First-principles data

| compound | space group | functional | remark | enthalpy of formation [eV atom⁻¹] |
|---|---|---|---|---|
| HfVMoSi6 | P2 | PET-MAD-S 1.6 (machine-learned potential) | - | -0.40 |
| MAX-phase AlTi2N | - | PBEsol+SOC | doubtful: it includes the strain energy of another functional's geometry | -1.30 |